tetragonal NaBa<sub>4</sub>Al<sub>2</sub>B<sub>8</sub>O<sub>18</sub>Cl<sub>3</sub> (space group #102) by DFT-r2SCAN (remark: without LO-TO splitting) -> top optical phonon 1455 cm-1